Computed values

## 3C-SiC [F-43m], Ge on C's site, charge +2, 2 unpaired electrons, no free-carrier scattering, 1e20 defects/cm³
PBEsol (partly with r2SCAN force constants) + T-matrix and Boltzmann transport results
remark: the same calculation in r2SCAN missed its lab check on dopants that give free carriers; the defect's scattering is probably a little low; leaves out scattering by the defect's spin or reorientation; may not be converged in the phonon mesh; rough, as its electronic state depends on the k-points
κ_L reduction at 300 K: 64 %
defect-induced thermal resistivity at 300 K: 3.7 m K/kW

## clean (110)-oriented NiAl surface, Cl atom (in Cl2Ga; bonded to Ga, and to Al of the surface) of reacted GaCl3 (split into Cl2Ga (on Al and Ni) and Cl (on Al and Ni)), coverage 1.08 per nm²
r2SCAN+rVV10 results
remark: other products may be lower
interatomic distance between bonded Cl and Ga atoms: 2.34 angstrom
d(Cl–Al_surf): 2.42 angstrom
height above the topmost non-hydrogen atom of the adsorbate-free surface: 2.6 angstrom

## reaction AlCpI2* → AlCpI* + I* on Al-terminated Al3Ta(110)
harmonic transition-state theory on optB88-vdW//rev-vdW-DF2 results
remark: the same calculation in rev-vdW-DF2 missed its lab check on barriers
200 °C forward rate constant, log10(k/s⁻¹): 10.3
300 °C forward rate constant, log10(k/s⁻¹): 10.7
400 °C forward rate constant, log10(k/s⁻¹): 11.0
base-10 logarithm of the per-site reverse rate constant in s⁻¹ at 300 °C and unit coverages: 12.6
reactive sticking coefficient at 300 °C (log10): 0.0

## As substituting for Si at the Σ5 (001) twist grain boundary in diamond-cubic Si, charge +1, one solute atom per 1.48 nm²
r2SCAN meta-GGA results
remark: not checked against measurements; no finite-size charge correction
segregation energy at the preferred site with respect to the substitutional position in bulk Si (negative = exothermic): -0.26 eV